CuBiS₃ in No. 12 (under an applied pressure of 6 GPa) was studied in DFT-PBE (remark: doubtful: it includes the strain energy of another functional's geometry), where its H − H(R-3c) equals -184.4 meV atom⁻¹.
lithium metaniobate (LiNbO₃) in No. 161 (under an applied pressure of 12 GPa) was studied in DFT (r2SCAN) (remark: doubtful: it includes the strain energy of another functional's geometry), where its H − H(R-3c) equals -47.87 meV atom⁻¹.